Computed values

orthorhombic Ho2Ni2Cu [Immm], (013)-oriented surface, without spin polarization by r²SCAN => surface formation energy 1.39 J/m^2
rhombohedral Zr2B3H [R-3m], (0001)-oriented surface by r²SCAN => surface formation energy 1.01 J/m^2
rhombohedral SrCaHf2O6 [R3], (10-14)-oriented surface by r2SCAN+rVV10 => surface formation energy 1.76 J/m^2
BaIrSb2 [Cmcm], (010) surface by r²SCAN => hydrogen adsorption energy calculated with the r²SCAN functional -0.13 eV, adsorption energy of CO calculated with the r²SCAN functional -0.36 eV, difference in adsorption energy (H minus CO) at the r2SCAN level 0.23 eV